(100) Cs₂N₃Br surface (P4/mbm), film thickness 12.5 Å; HSE06 hybrid DFT; mean distance to the nearest neighbour 2.269 Å; distance between the film's outermost nuclei 11.04 Å; shortest distance between two atoms 1.162 Å